Calculated properties

SiMe3F adsorbed on bare RuAl(110), molecular adsorption, coverage 1.00 nm⁻²; r2SCAN+rVV10 (remark: at best metastable, as a reacted form is lower in r2SCAN+rVV10); shortest F-Ru bond length between adsorbate and surface 2.45 Å; largest-magnitude change in Si-F bond length on adsorption (signed) 0.025 Å; largest-magnitude change in C-H bond length on adsorption (signed) 0.021 Å
F2 on Ru(0001) precovered with 0.25 ML O in hcp sites, (2×2) cell, coverage 0.99 per nm², reacted: split into 2 × F (on Ru), 1 F-F bond opened; r2SCAN+rVV10; shortest F-Ru bond length between adsorbate and surface 1.92 Å